{"formula": "Mg2Pt4B", "sg": "Cmmm", "case": "at 3 GPa", "xc": "r2SCAN meta-GGA", "maximum first-shell B–neighbour separation r_max [angstrom]": 2.092, "relative change in volume ΔV/V0 [%]": -1.653}
{"formula": "FeB-type MnB", "sg": "Pnma", "xc": "DFT (PBEsol)", "maximum first-shell B–neighbour separation r_max [angstrom]": 1.799}